First-principles data

According to r2SCAN meta-GGA, Nd4Al2O9 (P21/c) has a shear modulus G of 62 GPa and a Young's modulus (Y) of 160 GPa.
At the r2SCAN meta-GGA level, trigonal CaPaF$_6$ (P321) shows a bulk elastic modulus of 86 GPa.
According to r2SCAN meta-GGA, the (2 2 1) facet of tetragonal yttrium tetraboride (YB$_4$) (P4/mbm) has a work function Φ of 3.99 eV. Experimentally, YB4 (phase not stated) has a work function of 3.45 eV (1890 K, effective work function, approximate, thermionic emission).
At the r2SCAN+U level, CuHgMn2O6 (P1) shows a volume of 10.7 Å³ per atom.